{"formula": "NbSe2", "sg": "P63/mmc", "case": "Si substituting for Se (site 2 of 2), 1 in 32", "xc": "optB88-vdW", "remark": "doubtful: it includes the strain energy of another functional's geometry", "energy of substitution [eV]": 2.42}